First-principles data

We ran N12 on AlGa2NP2 (space group Imm2, no. 44) and found that its longitudinal wave speed cL in a polycrystal is 6.849 km s⁻¹, its polycrystalline shear wave velocity is 3.876 km s⁻¹ and its θD from the mean sound velocity is 506.6 K.
When CuRbSe (space group P63/mmc, no. 194) is calculated with PET-OMat-S (machine-learned potential), the GH is 19.54 GPa, the E_Hill is 49.08 GPa, the C11 is 84.17 GPa, the C12 is 32.01 GPa, the C13 is 12.78 GPa and the C33 is 42.57 GPa.